MgZnSe<sub>2</sub> in P-4m2, platinum interstitial, an ordered alloy; r²SCAN+rVV10 with HSE06 band edges (remark: a lower state may be missing; a charge may not be stable; such peaks were too low in GaN); emission peak energy for radiative electron capture in charge state +1: 1.54 eV
GaAl3P4 in P-43m, Co on Ga's site, an ordered alloy; r²SCAN with HSE06 band edges (remark: such peaks were too low in GaN; this method missed its lab check on levels); emission peak energy for radiative electron capture in charge state 0: 1.33 eV
2H-MoTe<sub>2</sub> in P6<sub>3</sub>/mmc, lanthanum at the molybdenum position; r²SCAN+rVV10 with HSE06 band edges (remark: the carriers may be the host's own; such peaks were too low in GaN; this method missed its lab check on levels); emission peak energy for radiative electron capture in charge state 0: 0.60 eV
Mg<sub>3</sub>CdTe<sub>4</sub> in P-43m, iridium at the magnesium position, an ordered alloy; r²SCAN+rVV10 with HSE06 band edges (remark: such peaks were too low in GaN); emission peak energy for radiative electron capture in charge state +1: 1.58 eV
Al2SbAs in P-4m2, C on Al's site, an ordered alloy; r²SCAN+rVV10 with HSE06 band edges (remark: such peaks were too low in GaN; this method missed its lab check on levels); photoluminescence peak energy for radiative recombination of a valence-band hole with the defect in charge state 0: 0.69 eV
paratellurite (TeO<sub>2</sub>), lithium at the tellurium position; r²SCAN with HSE06 band edges (remark: such peaks were too low in GaN); emission peak energy for radiative electron capture in charge state -1: 0.85 eV
C-type Sc<sub>2</sub>O<sub>3</sub>, cobalt interstitial; r²SCAN with HSE06 band edges (remark: a lower state may be missing; such peaks were too low in GaN); emission peak energy for radiative electron capture in charge state +2: 2.47 eV
cristobalite-like GeSe2 in I-42d, Re on Ge's site; r²SCAN+rVV10 with HSE06 band edges (remark: such peaks were too low in GaN); emission peak energy for radiative electron capture in charge state +1: 1.31 eV
Zn<sub>4</sub>SeS<sub>3</sub> in P-43m, rhodium at the zinc position, an ordered alloy; r²SCAN with HSE06 band edges (remark: such peaks were too low in GaN); photoluminescence peak energy for radiative recombination of a valence-band hole with the defect in charge state -1: 1.77 eV
HfZrO<sub>4</sub> in Cmmm, manganese interstitial; r²SCAN with HSE06 band edges (remark: a lower state may be missing; such peaks were too low in GaN); photoluminescence peak energy for radiative recombination of a valence-band hole with the defect in charge state +2: 1.68 eV
zinc-blende GaSb in F-43m, rhodium at the gallium position; r²SCAN+rVV10 with HSE06 band edges (remark: an unsure finite-size correction; a lower state may be missing; such peaks were too low in GaN); photoluminescence peak energy for radiative recombination of a valence-band hole with the defect in charge state -1: 0.47 eV
MgZn<sub>7</sub>Se<sub>8</sub> in F-43m, aluminum interstitial, an ordered alloy; r²SCAN with HSE06 band edges (remark: a lower state may be missing; the guest may have taken a host atom's site; such peaks were too low in GaN); photoluminescence peak energy for radiative recombination of a valence-band hole with the defect in charge state +1: 0.66 eV